{"formula": "Mg3ZnSi2O8", "sg": "P-3m1", "xc": "mBJ", "average electron effective mass [mₑ]": 0.46}
{"formula": "TiSnSi8C10", "sg": "Pm", "xc": "DFT-LDA", "average electron effective mass [mₑ]": 0.45}
{"formula": "W2MoS3Se3", "sg": "Cm", "xc": "vdW-DF2", "remark": "doubtful", "average electron effective mass [mₑ]": 0.65}
{"formula": "HfSnGe4Si2O16", "sg": "Cm", "xc": "DFT (PBE)", "average electron effective mass [mₑ]": 0.27}